Q: What does r2SCAN give for a boron substitutional on zinc (site 6 of 7) in ordered Mg0.125Zn0.875Se0.25Te0.75 (space group Cm) (on 1 of 14 sublattice sites)?
A: The substitution energy is 3.9 eV.

Task: estimate the HSE06 result for a nickel substitutional on lithium in Li2CuO2 (space group C2/m) (on 1 of 12 sublattice sites) (remark: doubtful: it includes the strain energy of another functional's geometry).
Answer: substitution energy 2.9 eV

Q: What does HSE06 give for a vanadium substitutional on tantalum in Mn2Ta2O7 (space group C2/m) (on 1 of 6 sublattice sites) (remark: not the ground state)?
A: The substitution energy is 1.5 eV.

Task: estimate the PBEsol result for Ti substituting for Mg in MgBi2O6 (space group P42/mnm) (1 in 4).
Answer: substitution energy -3.0 eV

Task: estimate the PET-OMat-S (machine-learned potential) result for a niobium substitutional on nickel in L12 Ni3Ge (on 1 of 24 sublattice sites).
Answer: substitution energy 0.5 eV

Q: What does r2SCAN+rVV10 give for a copper substitutional on cadmium in wurtz-stannite Ag2CdSiS4 (on 1 of 4 sublattice sites)?
A: The substitution energy is 1.4 eV.

Q: What does optB86b-vdW give for an indium substitutional on boron in SrB2PtO6 (space group R-3) (on 1 of 8 sublattice sites) (remark: doubtful: it includes the strain energy of another functional's geometry)?
A: The substitution energy is 4.1 eV.

Task: estimate the r2SCAN+rVV10 result for a vanadium substitutional on germanium in scheelite ZrGeO4 (on 1 of 8 sublattice sites).
Answer: substitution energy -2.1 eV

Q: What does r2SCAN give for a manganese substitutional on niobium in NbAs2 (space group C2/m) (on 1 of 16 sublattice sites)?
A: The substitution energy is 2.0 eV.

Q: What does MACE-MPA-0 (machine-learned potential) give for a palladium substitutional on aluminum in NbRu2Al (space group Fm-3m) (on 1 of 8 sublattice sites)?
A: The substitution energy is 2.5 eV.

Task: estimate the r2SCAN result for a sulfur substitutional on antimony (next to 4 Ga and 2 Sb) in ordered In0.4Ga0.6Sb (space group F222) (on 1 of 15 sublattice sites).
Answer: substitution energy -0.5 eV

Task: estimate the LDA result for Cd substituting for Zn in CuZnGaSe3 (space group Cm) (1 in 6) (remark: doubtful: it includes the strain energy of another functional's geometry).
Answer: substitution energy 0.4 eV